First-principles data

| compound | space group | system | functional | remark | result |
|---|---|---|---|---|---|
| the reaction CH3CH2I* → C2H5* + I* on Ru(0001) precovered with 1.3 dmpd per nm² | - | 1.59 nm² cell, dmpd: 2,4-dimethylpentadienyl | harmonic transition-state theory on optB88-vdW//rev-vdW-DF2 | the same calculation in rev-vdW-DF2 missed its lab check on clean surfaces' barriers; further bonds break past the saddle | log₁₀ of the forward rate constant k_f (s⁻¹) at 200 °C 11.9; log₁₀ of the forward rate constant k_f (s⁻¹) at 300 °C 12.1; log₁₀ of the forward rate constant k_f (s⁻¹) at 400 °C 12.2; 300 °C reverse rate constant per site at unit coverages, log10(k/s⁻¹) -0.5 |
| 3C-gallium phosphide | - | Zn incorporated on the Ga sublattice complexed with a P monovacancy (Zn_Ga–V_P), most stable geometry for each charge state | DFT-HSE06 | not checked against measurements | ΔE_form at ε_vol = -1.5% (hydrostatic), q = +2, E_F at VBM 146 meV; ΔE_form at ε_vol = +1.5% (hydrostatic), q = +2, E_F at VBM -150 meV; formation energy relative to the unstrained crystal at -2% biaxial strain in the (001) plane, most stable orientation, defect charge +2, Fermi energy at the valence band edge 338 meV; formation energy relative to the unstrained crystal at +2% biaxial strain in the (001) plane, most stable orientation, defect charge +2, Fermi energy at the valence band edge 7 meV; change in defect formation energy at -1% strain under uniaxial stress along [110] for charge state +2, most favorable orientation, Fermi level at the VBM 159 meV; change in defect formation energy at +1% strain under uniaxial stress along [110] for charge state +2, most favorable orientation, Fermi level at the VBM -3 meV |
| HfZrO4 | Pc | N on O's site next to Sc on Hf's site, polar orthorhombic phase, Hf and Zr in alternate (001) planes, charge +3, spin 1/2, on the O site with 2 Hf and 1 Zr at a mean 2.11 Å, about C1 symmetry, nucleus: Zr with 7 O at 2.09 to 2.31 Å, 3.06 Å from the atom with the most spin | DD-PBE0 on HSE06 geometries | the isotropic part is numerically unsure by about 3 MHz; the isotropic part lacks core polarization | isotropic hyperfine parameter a for zirconium-91 -19.3 MHz |
| Ru_2 cluster on fluorinated α-Al2O3(0001) (15.3 bridging F/nm²) | - | no reaction with the surface | HSE06+D3(BJ)//r2SCAN+rVV10 | the same calculation in r2SCAN+rVV10 missed its lab check | energy change on going from the flat-lying to the heaped or upright form 0.00 eV |
| Hf2Si2O5N2 in non-crystalline form | - | reaction Hf-O + NH3 → Hf-NH2 + H-O of one molecule with one Hf-O bond, one reaction site selected for a low transition state, bond length 2.24 Å, 6 O on the attacked Hf, 1 Si and 2 Hf on the leaving O, angles to that bond at O of 98° and 142° | r2SCAN+rVV10 | this method missed its lab check on reaction energies; a learned potential made the glass; other bonds change too; the search is unsure in glasses with a metal; includes a lasting rearrangement of the glass | ΔE_r with respect to the isolated gas molecule and the empty glass host (exothermic if < 0) -0.52 eV |
| atomic P on the Mo/Si-terminated tetragonal MoSi2(110) surface | - | 1.9 P atoms/nm², most stable site | rev-vdW-DF2 | this method missed its lab check on pure metals | P adsorbate formation energy relative to PH3(g) less 3/2 H2(g) (negative means exothermic) -1.73 eV |
| additional Ar atom in a-TaN | - | in one cell, at the most stable site, with nearby atoms N 2.69, N 2.74, N 2.74, N 2.75, N 2.78, N 2.80, Ta 2.93, Ta 2.94, Ta 2.98, N 3.09, Ta 3.09, Ta 3.10, Ta 3.13, Ta 3.35, Ta 3.36, Ta 3.42 Å away, without zero-point energy | DFT-r2SCAN | not checked against measurements; a most stable site has a host atom moved to another place, and a lower one may have been missed; a learned potential made the glass | insertion energy at the most favourable site per atom, with respect to Ar gas 3.85 eV |
| reaction of Sn(CH3)Cl3 with HCl to form SnCl4 and CH4 in the gas phase | - | - | ωB97X-D3(BJ) | - | entropy of the singlet transition state relative to the separated reactants at 298 K and 1 bar -149.4 J/(mol K); vibrational zero-point component of Δ‡H on the singlet PES referenced to the separated reactants -1.1 kJ/mol |
| 4-atom magnesium nucleus on the clean GaAs(110) surface | - | most favorable adsorption geometry found, cluster unreacted with the surface | rev-vdW-DF2 | the same calculation in r2SCAN+rVV10 missed its lab check; a larger cell may hold a lower, longer shape; the flat form isn't level | binding energy per atom relative to isolated adatoms (positive = bound) -0.05 eV; energy per atom relative to the bulk metal 0.13 eV; per-atom atomization energy of the supported cluster, to free atoms and the bare surface 1.24 eV; dissociation energy into adsorbed 2-atom and 2-atom clusters 0.45 eV |
| amorphous Si2N2O with surface densities of 1.7 NH2, 3.4 OH and 3.4 NH per nm² | - | C atom (bonded to 2 H and 2 C; one of 2 alike) of intact adsorbed butanal, at a coverage of 0.85/nm² | PBEsol ΔSCF on r2SCAN+rVV10 geometries | not checked against measurements; one small patch, and a learned potential made the glass; the surface is metastable, as it has a lower form | core-level C 1s binding-energy shift (relative to C bonded to 2 H and 2 C in gaseous butanal, a mean over 2 such atoms) -0.98 eV |
| amorphous Ga-Zn mixed oxide with a molar Ga-to-Zn ratio of 2:1 | - | H atom (neighbours Ga at 1.60 Å (which has 3 O), Zn at 1.97 Å (3 O); nearest O at 2.71 and 2.74 Å) at an O vacancy holding two H (charge 0; as two H on metals; the missing O was bonded to 2 Ga and 1 Zn; nearest metals Ga at 2.0 Å, Zn at 2.0 Å, Ga at 2.3 Å, Ga at 3.2 Å and Ga at 3.2 Å) | LAK on r2SCAN geometries | such values missed their lab check, which had only other elements; a learned potential made the glass | NQCC C_Q for ²H 0.085 MHz; asymmetry η_Q of the quadrupole coupling tensor 0.07 |
| wurtzite BeO | P63mc | B on Be's site, net spin 0 μB at charge -1 and 1 μB at charge -2 | DD-r2SCAN | it has rearranged away from the named sites; one charge is never the lowest (negative U) | (−/2−) defect level above the top of the valence band 9.93 eV; (−/2−) defect level below the bottom of the conduction band 1.78 eV |
| beta-gallium oxide | C2/m, #12 | interstitial As (As_i), defect charge +5, conc. 1E20 cm-3, w/o free-carrier scattering, directional avg. | HSE06 (partly with r2SCAN force constants) + T-matrix and Boltzmann transport | the same calculation in r2SCAN missed its lab check on dopants that give free carriers; the defect's scattering is probably a little low | κ_L (300 K, massless defect, IFC perturbation only) 10.2 W/(m·K) |
| H2_ads → 2 H_ads on Rh(211) (preadsorbed acac, 2.2 nm⁻²) | - | 1.78 nm² cell, acac: acetylacetonate | r2SCAN+rVV10//rev-vdW-DF2 | not checked against measurements; it may split as it lands; the slab's lower magnetic state isn't used | surface reaction energy ΔE, each adsorbate in its own cell -0.73 eV |
| Al2SiO5 in non-crystalline form | - | reaction Al-O + HBr → Al-Br + H-O of one molecule with one Al-O bond, representative scissile bond of 1.75 Å, attacked Al center 4-fold coordinated by O, departing O 3-fold by Al, angled 93° and 146° from that bond | PBE0-D3(BJ) on r2SCAN+rVV10 geometries | a learned potential made the glass; the molecule splits at another bond first | calculated cell bandgap at the Γ point after the reaction 6.53 eV |
| bare Mo(110) surface | - | C atom (bonded to H and 2 C, and to Mo of the surface; C-C 1.49 Å, C-surface Mo 2.09 Å; one of 2 alike) of intact adsorbed Mo(C6H6)2, at a coverage of 0.89/nm² | RPBE ΔSCF on r2SCAN+rVV10 geometries | its lab check passed, but had no case like this; partly dissociated, with a bond stretched by over 18% | C 1s core-level binding energy relative to E_F (calibrated against one experimental peak) 283.84 eV |
| an intermediate of the gas-phase ligand exchange TaH(CH3O)4 + BH3 → TaH2(CH3O)3 + BH2OCH3 | - | singlet, with both the old and the new bonds | ωB97X-D3(BJ) | - | boron–oxygen distance for the bond that the reaction forms 1.53 Å; MBO of the B–O bond that forms in the reaction 0.64 |
| hydroxylated bixbyite Y2O3(111), with 3.1 bridging OH per nm² | - | Cl atom (in Cl3Hf; bonded to Hf; accepting an H bond from O) of reacted HfCl4 (split into Cl3Hf (on O and Y) and Cl (on Y)), coverage 0.52 per nm² | PBEsol ΔSCF on r2SCAN+rVV10 geometries | its lab check passed, but had no case like this; other products may be lower | Cl 2p3/2 binding energy (referenced to the vacuum level of the adsorbate-free surface, calibrated to one measured line) 202.25 eV |
| wurtzite ZnO with Ca on 25% of the cation sites | - | (0001) film at +1% biaxial strain, one quasi-random Zn36Ca12O48 cell, lowest unconstrained path found for polarization reversal in 48 formula units | r2SCAN+rVV10 | not checked against measurements | energy barrier to polarisation reversal, ΔE_b 43.7 meV per formula unit |
| fluorinated wurtzite ZnO(10-10) with 11.9 F/nm² | - | ligand transfer F* + SiF3Cl → Cl* + SiF4, which hands Cl to a top Zn atom (originally bonded to 4 F and 1 O), simulation cell with a 1.34 nm² cross-section parallel to the surface | r2SCAN+rVV10 | not checked against measurements; the surface is metastable, as it has a lower form | initial-state adsorption energy E_ads (negative values indicate binding) -0.58 eV; energy of the separated products relative to the separated reactants, in the most stable surface configuration found -1.14 eV |
| P dopant at the coincidence-site-lattice interface between Rh(111) and two stacked graphene sheets | - | one solute in every 0.81 nm², 13:16 surface cells coincident, 13.9° twist, graphene lattice strained by -1.6% and -1.6% | RPBE+D4 | the same calculation in r2SCAN missed its lab check; an idealized interface, with no sites tried inside the graphene; its dispersion energy is unsure; its electronic state is unsure | strengthening/embrittling energy per solute atom in the Rice-Wang model (solute on the cleaved graphene face, embrittling when negative) 5.75 eV |
| cubic (zinc blende) AlN with 2.08% cation substitution by Ca and 2.08% anion substitution by O | - | zero stress, one Al47CaN47O special quasirandom structure (SQS) | DFT-PBEsol | not checked against measurements | a 4.392 Å |
| 3C-silicon carbide | F-43m, #216 | Si antisite on the C site (Si_C), total spin moment of 1 μB in the +1 charge state and 0 μB in the 0 charge state | HISS | such barriers missed their lab check, and real ones can be far lower | ΔE_b for electron capture, q = +1 (classical, from potential energy curves along the configuration coordinate) 1.50 eV; Marcus barrier height for electron trapping at the defect with charge +1 1.98 eV; Marcus barrier for hole capture in charge state 0 0.00 eV |
| rhombohedral bismuth selenide | R-3m, #166 | Fe incorporated on the Bi sublattice (Fe_Bi) | DFT-HSE06 | this method missed its lab check | most positive stable charge state 0.00 e; q_min (lowest stable charge state) -1 e |